First-principles data

1. Ge₃Si₃N₈ (space group C2, no. 5), ε_biax = +2.4% in the (010) plane, all other strains zero: PBE conduction-band effective mass 0.30 m_0